Simulation summary

We ran PBEsol on beta-NiAl (-2.4% uniaxial strain along [001]) and found that its DOS near EF (about ±0.2 eV) is 0.412 states/eV per atom, its average electron speed at the Fermi level is 7.376 10⁵ m/s and its uniaxial tensile stress (negative in compression) is -2.663 GPa.

We ran SevenNet-l3i5 (machine-learned potential) on TaSi3C2Ge2 (space group Pm, #6) and found that its min. optical phonon freq. at Γ (imag. as negative) is 73.40 1/cm.